Within r2SCAN+rVV10, RaBaSiS4 [Pnma] is found to have a ΔEf of -1.89 eV atom⁻¹.

Within DFT (PBEsol), Cs3Pb2F11 [I4/mmm] is found to have a ΔEf of -2.35 eV atom⁻¹.

Within r2SCAN+rVV10, H2SeO3 [P-1] is found to have a ΔEf of -0.91 eV atom⁻¹. When H2SeO3 (P212121) is measured, the formation enthalpy is -524.46 kJ/mol (298 K).

Within r2SCAN+rVV10, Na2WCl6 [P-31c] is found to have a ΔEf of -1.54 eV atom⁻¹.